DFT results

SiH₂F₂* → SiHF₂* + H* on the Mo/Si-terminated (110) surface of tetragonal MoSi₂ was studied in RPBE//rev-vdW-DF2 (remark: not checked against measurements), where its reaction energy relative to isolated adsorbed species, without coadsorbate interactions equals 0.00 eV.